DFT results

Formula, Space group, Case, Theory, Remark, Result
gas-phase reaction SeEt2 + H2O → SeEt(OH) + C2H6, -, -, ωB97M-V//PBE0-D3(BJ), not checked against measurements; the barrier from the reactants' complex may be much higher, "enthalpy of activation, ΔH‡, at T = 298 K for a single step, with separated reactants as the zero of enthalpy 356.0 kJ mol⁻¹; Gibbs free energy of activation at 298 K and 1 bar (one step, relative to separated reactants) 397 kJ mol⁻¹; Gibbs free energy of activation at 500 K and 1 bar (one step, relative to separated reactants) 425 kJ mol⁻¹; Gibbs free energy of activation at 700 K and 1 bar (one step, relative to separated reactants) 452 kJ mol⁻¹"
polar orthorhombic (Pca21) Hf0.5Zr0.5O2 with Sc on 6.25% of the cation sites and compensating vacancies on 1.56% of the O sites, -, "clamped to the polar phase's (001) plane at +3% biaxial strain, in its own lowest orientation, one quasi-random Hf15Zr15Sc2O63 cell", DFT-PBEsol, not checked against measurements, total energy difference with respect to the Pca2_1 ferroelectric film -22.7 meV per formula unit
TiN, Fm-3m, O migration by the interstitial mechanism, DFT-r2SCAN, not checked against measurements, 3D migration energy barrier Em without zero-point correction 1.30 eV; migration energy for three-dimensional diffusion including zero-point energy 1.25 eV
aqueous cleavage of the Si-O bond of Si(OH)2-O in the ring Si(OH)2O(Si(OH)2O)3 (a cluster model of SiO2) by H3PO4, -, "3 further explicit waters, etchant at 1 mol/L, associative path", LC-ωPBE-D3(BJ)/SMD//B3LYP-D4, this method missed its lab check; the change with temperature is unreliable, log10 of the per-bond transition state theory rate in s⁻¹ at 80 °C in 1 M etchant 2.5; log10 of the per-bond transition state theory rate in s⁻¹ at 160 °C in 1 M etchant 2.2